crystal	space group	system	theory	remark	result
Rh3CoGa4 intermetallic	P4/mmm	(110) facet, 10.5 Å film	PBEsol	-	work function Φ 4.93 eV
Co3Ni4Al7 intermetallic	P4mm	-	PBEsol	-	DOS near EF (about ±0.4 eV) 0.500 states/eV per atom
B2 NiAl	Pm-3m	-	r2SCAN+rVV10	-	DOS near EF (about ±0.4 eV) 0.427 states/eV per atom
BaAu2Sn	R-3m	(11-20) surface, 11.9 Å film	PBEsol+D3	doubtful: it includes the strain energy of another functional's geometry	surface energy 0.89 J/m2
francium iron fluoride (Fr3FeF6)	Fm-3m	(110) facet, 6.8 Å film	PBEsol	-	highest spin magnetic moment among all atomic sites 3.995 μB
barium yttrium bismuth sulfide (Ba2Y2Bi2S)	I4/mmm	(100) facet, 7.7 Å film	r2SCAN	-	work function Φ 2.73 eV
lithium tin bismuth telluride (LiSn3BiTe5)	R3m	-	rev-vdW-DF2	-	electron band mass 0.23 mₑ
sodium copper fluoride (NaCuF3)	Pnma	-	PBEsol	doubtful: it relaxed to a cell whose proportions differ from the given one's by over 8%	elastic-constant Debye temperature TD 382.1 K
lanthanum ruthenium iridium arsenide (LaRuIrAs2)	I-4m2	-	PBEsol	-	calculated VBM–CBM gap 0.00 eV
calcium silver tin silicide (Ca3Ag6Sn4Si2)	C2/m	-	vdW-DF	doubtful: it includes the strain energy of another functional's geometry	ΔHf -0.17 eV/atom
LaCo2 intermetallic	P6/mmm	(11-20) facet, 7.8 Å film	HISS	doubtful: the cells may be in different spin or electronic states, so their differences needn't come from the stated change	DOS near EF (about ±0.2 eV) 0.443 states/eV per atom; spin polarisation near the Fermi level 12.85 %; highest spin magnetic moment among all atomic sites 1.943 μB
La5CS4	I4/m	-	HSE06	-	DOS near EF (about ±0.2 eV) 0.359 states/eV per atom
Ca6ZnGa	I4/mmm	neutral Ga-on-Zn antisite, 32-atom cell, from the pure elements	SOGGA	doubtful: it includes the strain energy of another functional's geometry	ΔEf -0.48 eV
Li6Ni2Ag intermetallic	C2/m	-	HSE06	-	DOS near EF (about ±0.4 eV) 0.246 states/eV per atom
Ca2NiSn2 intermetallic	C2/m	-	r2SCAN	-	unit cell dimension a 11.14 Å; length of lattice vector b 4.546 Å; unit cell dimension c 10.99 Å
MgMnP	P4/nmm	Sn substituting for Mg, 1 in 8	PBEsol+DMFT	-	maximum PM-phase persistent d-shell moment 2.793 μB; maximum equal-time d-shell moment 3.115 μB